formula, symmetry, theory, ΔE_f [eV per atom]
Na2YAgI5Br, P1, PET-OMat-S (machine-learned potential), -1.31